DFT results

Calculations on CdSiN<sub>2</sub> (space group Pna2<sub>1</sub>) with HSE06, intrinsic part, bands filled at 300 K yield a spin Hall conductivity in HSE06 of 1 ħ/e S/cm and a spin Hall conductivity in HSE06 with the spin along its own flow of 0 ħ/e S/cm.
With HSE06, intrinsic part, bands filled at 300 K, we obtain for OsSbTe (space group P2<sub>1</sub>/c) a spin Hall conductivity in HSE06 of -1 ħ/e S/cm and a spin Hall conductivity in HSE06 with the spin along its own flow of 5 ħ/e S/cm.